Simulation summary

According to r2SCAN meta-GGA, Al4Ni5Sc (space group #123) has a unscreened plasma energy of free electrons of 5.94 eV, a least unscreened plasma energy over polarisations of 4.79 eV, a lowest plasmon of 17.09 eV, a plasmonic quality −ε1/ε2 at 633 nm of 0.10, a sunlight absorbed by an opaque piece of 40 % and a daylight through a 10 nm film of 41 %.